According to r2SCAN, orthorhombic In2Ba3GeSi [Imm2] has an elastic stiffness constant C44 of 19.3 GPa, an elastic stiffness constant C55 of 14.1 GPa and an elastic stiffness constant C66 of 28.1 GPa.